DFT results

(H₃O)MgF₃·6H₂O (P31c), start: r²SCAN by GW (G0W0 from r²SCAN) → computed band gap 9.95 eV
InPaF₆ (R-3m) by DD-r²SCANH with spin-orbit coupling → computed band gap 5.42 eV
CsCuF₄ (I4/mcm) by DD-r²SCANH with spin-orbit coupling → computed band gap 7.52 eV
CoAuSb2 (P-3m1) by DFT (r2SCAN) → computed band gap 0.00 eV
TlSH (Cmcm) by r²SCANh → computed band gap 1.55 eV
CrTiF₆ (P-1) by r²SCAN+U → computed band gap 1.43 eV
LiSrAs (P63/mmc) by hybrid DFT (HSE06) → computed band gap 1.89 eV
Ac₂Ti₃Si₂O₁₃ (Cm) by hybrid DFT (HSE06) → computed band gap 4.69 eV
LiNdS2 (C2/m) by hybrid DFT (HSE06) (remark: 4f levels left out) → computed band gap 1.81 eV
PbThF₆ (P-6m2) by hybrid DFT (HSE06) → computed band gap 5.81 eV
K₂Be₂O₃ (P2₁/c) by DD-r²SCANH → computed band gap 7.57 eV
Sr₂Ca₂Mn₃O₉ (Imm2) by PBE+U → computed band gap 1.49 eV
CuAlI₄ (I-4) by DFT (PBE) → computed band gap 2.50 eV
CsKSn₂ (C2/c) by hybrid DFT (HSE06) → computed band gap 1.36 eV
NaFeSe₂ (Fdd2) by r²SCAN+rVV10 → computed band gap 0.82 eV
NaMnO2 (Pmmn) by r²SCAN+U → computed band gap 2.03 eV